DFT results

Crystal  System  Functional  Enthalpy of formation [eV atom⁻¹]
S4 Sn1 Ti1  freestanding sheet  PBE  -0.78